According to LAK on r2SCAN geometries, an O atom (bonded to 2 Ga and 1 Zn at 1.83 to 2.06 Å) in amorphous InGaZnO4 of low density (4.75 g/cm³) (defect-free, quenched sample 5) (remark: such values missed their lab check; a learned potential made the glass) has a ¹⁷O quadrupolar coupling constant C_Q of 4.96 MHz.